{"formula": "monoclinic hafnium oxide", "case": "S–Ba defect pair (S_{O}–Ba_{Hf}), charge +1, spin 1/2, on the O site with 3 Hf at a mean 2.08 Å, about C1 symmetry, nucleus: S with 2 O at 1.66 to 2.02 Å, 3 Hf at 2.48 to 3.21 Å and 1 Ba at 2.84 Å, part of the defect and with the most spin", "xc": "PBEsol on HSE06 geometries", "remark": "this charge is never the stable one", "integrated spin magnetization in the atom's Voronoi volume [electrons]": 0.450}
{"formula": "4H-silicon carbide", "case": "F–Sc defect pair (F_{i}–Sc_{Si}), 4H polytype, charge -1, spin 1/2, on the quasi-cubic site of Si, about C1 symmetry, nucleus: Si with 4 C at 1.87 to 1.89 Å, 4.38 Å from the atom with the most spin", "xc": "HSE06", "remark": "this charge is never the stable one", "integrated spin magnetization in the atom's Voronoi volume [electrons]": 0.017, "spin-up minus spin-down s occupation in the atom's PAW sphere [electrons]": 0.002, "integrated p spin density inside the atomic PAW sphere [electrons]": 0.009, "d-projected spin magnetization within the atom's PAW sphere [electrons]": 0.003}